[HSE06 hybrid DFT] HfZrGa2 (I41md), (110) surface, 8.1 Å film (remark: doubtful: it includes the strain energy of another functional's geometry): specific surface energy = 1.82 J m-2
[HSE06 hybrid DFT] Fr2AgBiCl6 (Fm-3m), neutral Cl vacancy, periodic cell with 30 atoms: computed HOMO-LUMO gap = 1.242 eV, cell spin magnetic moment = 1 Bohr magnetons, max. atomic spin moment ms = 0.362 Bohr magnetons
[HSE06 hybrid DFT] wolframite-type FeMoO4(110) slab, 3.6 Å thick film: IP = 6.66 eV
[r2SCAN+rVV10] CaNi2In2(010) slab (C2/m), 11.9 Å thick film: work function φ = 3.82 eV